Task: estimate the r2SCAN+rVV10 result for Co_6 cluster on TiN(111) with NH at 100% of the next-layer N sites (most stable structure located, not reacted with the substrate) (remark: this method missed its lab check; rests on an intact structure that is metastable against reacting with the surface; an idealized termination; the reference is hcp Co, though this method puts fcc lower).
Answer: energy per atom relative to the bulk metal 1.90 eV

Q: What does r2SCAN+rVV10 give for adsorbed Au cluster of size n = 3 on an isolated MoS2 monolayer with a 1/16 fraction of S vacancies in its top S plane (most stable structure located, not reacted with the substrate) (remark: this method missed its lab check)?
A: The energy per atom relative to the bulk metal is 1.03 eV and the binding energy per atom against free atoms (positive if bound) is 2.79 eV.

Task: estimate the r2SCAN+rVV10 result for Mo_3 cluster on the clean m-HfO2(-111) surface (most stable structure located, not reacted with the substrate) (remark: this method missed its lab check; a much lower form may have been missed; the flat form isn't level).
Answer: energy per atom relative to the bulk metal 2.89 eV and binding energy per atom against free atoms (positive if bound) 3.09 eV

Task: estimate the rev-vdW-DF2 result for 4-atom Ta cluster on the clean buckled-dimer Si(100)-p(2×2) surface (most stable structure located, not reacted with the substrate) (remark: the same calculation in r2SCAN+rVV10 missed its lab check; an atom lies within the surface; the flat form isn't level).
Answer: energy per atom relative to the bulk metal 1.06 eV and binding energy per atom against free atoms (positive if bound) 7.20 eV

Task: estimate the r2SCAN+rVV10 result for palladium cluster containing 6 atoms on alpha-cristobalite SiO2(101), single silanol density 4.9 per nm² (most stable structure located, not reacted with the substrate) (remark: this method missed its lab check; may include a change of the surface itself; this method wrongly makes the bulk metal magnetic).
Answer: energy per atom relative to the bulk metal 1.94 eV

Q: What does rev-vdW-DF2 give for a 2-atom molybdenum cluster adsorbed on the hydrogen-passivated Si0.5Ge0.5(100)-(2×1) surface (one H on every dimer atom) (lowest-energy structure found, surface reactions included) (remark: the same calculation in r2SCAN+rVV10 missed its lab check; it reacts with the surface, and a lower structure may well be missing)?
A: The energy per atom relative to the bulk metal is 2.33 eV and the binding energy per atom against free atoms (positive if bound) is 4.43 eV.